Simulation summary

With r2SCAN with HSE06 band edges, we obtain for O-site B in alpha-gallium oxide (remark: an unsure finite-size correction; such peaks were too low in GaN) an emission peak energy for radiative electron capture in charge state +5 of 1.03 eV. Calculations on interstitial Ru in HfSiO4 (I41/amd) with r2SCAN with HSE06 band edges (remark: a lower state may be missing; a charge may not be stable; such peaks were too low in GaN) yield a PL peak position for radiative hole capture by the +1 charge state of 2.11 eV. With r2SCAN with HSE06 band edges, we obtain for Hf-site Sc in hafnium oxide (P4$_2$/nmc) (remark: such peaks were too low in GaN; this method missed its lab check on levels) an emission peak energy for radiative electron capture in charge state 0 of 3.73 eV. Calculations on an interstitial Ni atom in ordered In$_{0.125}$Al$_{0.875}$N (Cm) (alloy with ordered site occupancies) with r2SCAN with HSE06 band edges (remark: a lower state may be missing; such peaks were too low in GaN) yield an emission peak energy for radiative electron capture in charge state +2 of 1.51 eV. Calculations on Ca on Ga's site in ZnInGaO4 (R3m) with r2SCAN with HSE06 band edges + a polaron self-interaction correction (remark: such peaks were too low in GaN; this method missed its lab check on levels) yield an emission peak energy for radiative electron capture in charge state 0 of 1.35 eV. With r2SCAN with HSE06 band edges + a polaron self-interaction correction, we obtain for Y on Si's site in ZrSiO4 (I41/amd) (remark: such peaks were too low in GaN; this method missed its lab check on levels) an emission peak energy for radiative electron capture in charge state 0 of 2.99 eV. Calculations on Al-site Ce in α-alumina with r2SCAN with HSE06 band edges (remark: such peaks were too low in GaN; not checked against measurements) yield a PL peak position for radiative hole capture by the 0 charge state of 3.24 eV. Calculations on O-site C in wurtzite beryllium oxide (P6$_3$mc) with r2SCAN with HSE06 band edges (remark: such peaks were too low in GaN) yield a PL peak position for radiative hole capture by the -2 charge state of 3.80 eV. With r2SCAN with HSE06 band edges, we obtain for Sn-site Mo in rutile tin dioxide (remark: such peaks were too low in GaN) a PL peak position for radiative hole capture by the +1 charge state of 0.68 eV. With r2SCAN with HSE06 band edges, we obtain for an interstitial Co atom in alpha-aluminum fluoride (remark: a lower state may be missing; an unsure finite-size correction; such peaks were too low in GaN) an emission peak energy for radiative electron capture in charge state +2 of 3.76 eV. With r2SCAN with HSE06 band edges, we obtain for a substitutional Pt atom in cubic diamond (carbon) (remark: such peaks were too low in GaN) an emission peak energy for radiative electron capture in charge state +1 of 2.36 eV. Calculations on interstitial W in Si2ON2 (Cmc21) with r2SCAN with HSE06 band edges (remark: a lower state may be missing; a charge may not be stable; such peaks were too low in GaN) yield an emission peak energy for radiative electron capture in charge state +1 of 2.08 eV. Calculations on S on O's site in ferroelectric LiNbO3 (R3c) with r2SCAN with HSE06 band edges (remark: such peaks were too low in GaN) yield an emission peak energy for radiative electron capture in charge state +1 of 1.80 eV. With r2SCAN with HSE06 band edges + a polaron self-interaction correction, we obtain for an interstitial Na atom in ordered Hf$_{0.5}$Zr$_{0.5}$O$_2$ (P$\bar{1}$) (alloy with ordered site occupancies) (remark: a lower state may be missing; such peaks were too low in GaN) a PL peak position for radiative hole capture by the 0 charge state of 4.15 eV. Calculations on Si-site Ga in silicon carbodiimide nitride (Aea2) with r2SCAN with HSE06 band edges + a polaron self-interaction correction (remark: such peaks were too low in GaN; this method missed its lab check on levels) yield an emission peak energy for radiative electron capture in charge state 0 of 3.67 eV. With r2SCAN with HSE06 band edges, we obtain for an interstitial Mn atom in ordered Ge$_{0.25}$Si$_{0.75}$ (P$\bar{4}$m2) (alloy with ordered site occupancies) (remark: a lower state may be missing; a charge may not be stable; such peaks were too low in GaN; this method missed its lab check on levels) an emission peak energy for radiative electron capture in charge state +2 of 0.62 eV.